Calculated properties

According to r2SCAN, VCoB₄ (R3m, No. 160) has a density of 5.38 g/cm³, an energy above competing phases of 143 meV/atom, a cohesive energy of 6.05 eV/atom and a states at Fermi level of 0.38 per eV per atom.
At the r2SCAN level, V₄CrRh (P4̄m2, No. 115) shows a density of 7.52 g/cm³, an energy above competing phases of 71 meV/atom, a cohesive energy of 4.79 eV/atom and a states at Fermi level of 0.72 per eV per atom.
According to r2SCAN, the (100) surface of Sr21Bi8Br18 (Fm-3m) has an ionization potential of 3.89 eV.
At the r2SCAN level, MnRu₂Ga₂Ge (P4mm, No. 99) shows a volume of 13.9 Å³ per atom.